## tetragonal As2 Ti1 [I4/mcm, no. 140]
r2SCAN results
unscreened Drude plasma energy: 2.25 eV
minimum unscreened plasma energy over polarizations: 1.98 eV
lowest bulk plasmon energy: 20.31 eV
solar absorptance αs (opaque): 48 %
daylight transmittance of a 10 nm film: 17 %
hyperbolic window width: 0.00 eV

## rhombohedral C4 Hf8 N1 [R-3m, no. 166]
r2SCAN results
unscreened Drude plasma energy: 2.76 eV
minimum unscreened plasma energy over polarizations: 1.83 eV
lowest bulk plasmon energy: 17.91 eV
solar absorptance αs (opaque): 49 %
daylight transmittance of a 10 nm film: 31 %
hyperbolic window width: 0.00 eV

## tetragonal Ag2 Ca2 La1 [P4/mbm, no. 127]
r2SCAN results
unscreened Drude plasma energy: 2.65 eV
minimum unscreened plasma energy over polarizations: 2.18 eV
lowest bulk plasmon energy: 9.30 eV
−ε′/ε″ (633 nm): 0.47
solar absorptance αs (opaque): 37 %
daylight transmittance of a 10 nm film: 36 %

## Sr2Cu3Ga4Ge [P-4m2]
r2SCAN results
unscreened Drude plasma energy: 5.01 eV
minimum unscreened plasma energy over polarizations: 3.58 eV
lowest bulk plasmon energy: 13.04 eV
−ε′/ε″ (633 nm): 0.54
solar absorptance αs (opaque): 34 %
daylight transmittance of a 10 nm film: 29 %